First-principles data

DFT (LDA) predicts that Hf₀.₅Zr₀.₅O₂ (Pca2₁) doped with Ti at 6.25% of the cation sublattice ((001) film at +3% biaxial strain, one quasi-random Hf15Zr15Ti2O64 cell) (remark: not checked against measurements) has a lattice constant a of 5.341 Å, a lattice constant b of 5.125 Å and a lattice constant c of 4.917 Å.
DFT-r2SCAN gives AgPbY (P6̄2m) a lattice constant a of 7.536 Å and a lattice constant c of 4.504 Å.
DFT-r2SCAN gives AsNbNi (Pnma) (axes b < a < c) a lattice constant a of 6.315 Å, a lattice constant b of 3.696 Å and a lattice constant c of 7.263 Å.
DFT-r2SCAN predicts that Ga₂LuPd (Cmcm) (axes a < c < b) has a lattice constant a of 4.338 Å, a lattice constant b of 9.954 Å and a lattice constant c of 6.529 Å.
DFT (LDA) predicts that polar orthorhombic (Pca21) ZrO2 with Ba on 3.12% of the cation sites and compensating vacancies on 1.56% of the O sites ((001) film at +3% biaxial strain, one quasi-random Zr31BaO63 cell) (remark: not checked against measurements) has a lattice constant a of 5.389 Å, a lattice constant b of 5.168 Å and a lattice constant c of 4.963 Å.
DFT-r2SCAN predicts that layered hexagonal phase of GaN with an yttrium cation fraction of 16.7%, constrained to stay flat (clamped to the wurtzite phase's (0001) plane at +3% biaxial strain, one quasi-random Ga40Y8N48 cell) (remark: not checked against measurements) has a lattice constant a of 3.391 Å and a lattice constant c of 4.862 Å.
DFT (LDA) gives GaN in the NaCl (B1) structure containing 33.3% ytterbium on the metal sites (stress-free, one quasi-random Ga32Yb16N48 cell) (remark: not checked against measurements) a lattice constant a of 4.445 Å.
DFT-r2SCAN gives In₇Pt₃ (Im3̄m) a lattice constant a of 9.504 Å. Experiment gives In7Pt3 (Im-3m) a = 9.435 Å (D8f).